{"formula": "YFeIrSi2", "sg": "I-4m2", "xc": "r2SCAN", "ΔE_f [eV/atom]": -0.9}
{"formula": "YMgAu6", "sg": "C2/m", "xc": "r2SCAN", "bare plasma frequency ω_pl [eV]": 5.88, "rms band velocity at the Fermi level [×10⁵ m/s]": 8.74, "bulk resistivity × electron mean free path [×10⁻¹⁶ Ω m²]": 12.9, "minimum plasma frequency [eV]": 5.37, "Drude plasma energy (maximum over directions) [eV]": 6.19, "resistivity × MFP along the best axis [×10⁻¹⁶ Ω m²]": 11.6}
{"formula": "EuNi2Si2N", "sg": "I4/mmm", "xc": "r2SCAN", "electron occupation of the 3p subshell per silicon atom": 2.5, "normalized first moment of the occupied Si 3p projected density of states about E_F [eV]": -4.35, "electron occupation of the 2p subshell per nitrogen atom": 4.3, "normalized first moment of the occupied N 2p projected density of states about E_F [eV]": -5.37}
{"formula": "TaPtZn", "sg": "P-62m", "xc": "r2SCAN", "magnitude of the Zn quadrupole coupling constant [MHz]": 10.6, "Zn NQR frequency ν_NQR (highest line) [MHz]": 3.16}